DFT results

Within GGA-PBE, the (11-20) surface of SrAlGe [P-6m2] (10.8 Å film) is found to have a work function of 3.7 eV.
Within revPBE, the (311) facet of Au [Fm-3m] (film thickness 13.8 Å) is found to have a N(E) within ~0.2 eV of E_F of 0.241 states/eV per atom.
Within r²SCAN+D3(BJ), a sheet of AuCuO4F2 [C2] (2 layers thick) is found to have a valence band maximum below the vacuum level of 7.3 eV.
Within r²SCAN, Al substituting for Sn in CuSnF6 [P-1] (1 in 4) is found to have a total magnetic moment per cell of 5 μ_B and a largest atomic spin magnetic moment of 0.991 μ_B.
ZnCdRh4O8 [F-43m] was studied in r²SCAN (remark: doubtful), where its hole eff. mass (directional harmonic avg.) equals 2.105 mₑ.
Within r²SCAN+rVV10, a neutral Ti-on-Hf antisite in HfTiSe2Te2 [P3m1] (24-atom cell, from the pure elements) (remark: doubtful: it includes the strain energy of another functional's geometry) is found to have an energy of formation of 0.5 eV.
Within GGA-PBE, the (11-20) facet of SiGe [P3m1] (7.8 Å layer with hydrogen surface passivation) is found to have an electron affinity χ of 3.4 eV.
The neutral O vacancy (6-fold site) in Ba2CaWO6 [I4/m] (relative to the pure elements, supercell of 30 atoms) was studied in GGA-PBEsol, where its energy of formation equals 6.0 eV.
Within GFN1-xTB (tight binding), GeSi3 [Pm] is found to have a theoretical maximum bandgap in the neighbourhood of the Fermi energy of 0.256 eV and a theoretical energy gap between occupied and unoccupied states of 0.256 eV.
Within r²SCAN, Pt3NiSi4 [P21/m] is found to have a cell length a of 5.481 Å, a unit-cell edge length b of 3.533 Å, a lattice parameter c of 11.81 Å, a mass density of 10.98 g/cm³, a mean nearest-neighbour (NN) spacing of 2.363 Å and a cell angle beta (conventional cell) of 90.22 deg.
Within r²SCAN, G-phase Ti6Ni16Ge7 is found to have a N(E) within ~0.4 eV of E_F of 0.653 states/eV per atom.
ScIn3O6 [R3] was studied in WC, where its average volume per atom equals 12 A^3/atom.
The (11-20) facet of MgZnO2 [P3m1] (film thickness 9.9 Å) was studied in GGA-PBE, where its mean nearest-neighbour (NN) spacing equals 1.950 Å, its slab thickness between the outermost nuclei equals 8.318 Å and its min. internuclear distance equals 1.888 Å.
CuAu-ordered InAlAs2 [P-4m2] (under +2% of biaxial strain in the (001) plane) was studied in HSE06@PBE, where its theoretical maximum bandgap in the neighbourhood of the Fermi energy equals 1.027 eV and its theoretical energy gap between occupied and unoccupied states equals 1.027 eV.
FeCo2Pt [Pmmm] was studied in GGA-PBE (remark: doubtful: it includes the strain energy of another functional's geometry), where its formation enthalpy equals 0.0 eV/atom.
Within PET-OMat-S (machine-learned potential), Sc3InAlN5 [I4mm] is found to have a formation enthalpy of -1.3 eV/atom.